{"formula": "ZnCaAsH", "sg": "R-3m", "case": "As_Zn^×, 56-atom cell, from the pure elements", "xc": "GGA-PBEsol", "formation energy [eV]": 2.01}
{"formula": "SnSi13", "sg": "Imm2", "case": "Sn_i^×, 28-atom cell, Si-rich", "xc": "DFT-LDA", "remark": "doubtful: it includes the strain energy of another functional's geometry", "formation energy [eV]": 2.44}
{"formula": "Mo13Ta2", "sg": "P-1", "case": "V_Mo^× (site 4 of 7), 30-atom cell, Mo-rich", "xc": "PET-OMat-S (machine-learned potential)", "formation energy [eV]": 3.31}
{"formula": "PbSrNa2Cl6", "sg": "R3", "case": "V_Na^× (site 1 of 2), 40-atom cell, from the pure elements", "xc": "r²SCAN+rVV10", "remark": "doubtful: it includes the strain energy of another functional's geometry", "formation energy [eV]": 5.04}